Simulation summary

Formula, Space group, Case, experiment, Theory, Result
lithium oxide, Fm-3m, "[111] axis strained by +4.5%, remaining dimensions unchanged", -, GW (G0W0@PBE), theoretical smallest direct gap 7.387 eV
KInC2O6, R-3, +1.6% equibiaxial strain in (0001), -, GW (G0W0@HSE06), theoretical smallest direct gap 7.634 eV
Li3VSe4, P-43m, -, -, HSE, theoretical smallest direct gap 2.811 eV; hole mass (harmonic mean over directions) 1.445 m_e
beta-gallium(II) sulfide, -, under uniaxial strain of +3% in the [11-20] direction, "unstrained GaS (P63/mmc): smallest direct gap = 2.83 eV (single crystal, 298 K, peak position, possibly excitonic, reflection peak)", HSE06+D3, "theoretical smallest direct gap 2.486 eV; energy relative to the unstrained cell 6.289 meV/atom; uniaxial stress, positive in tension 2.947 GPa"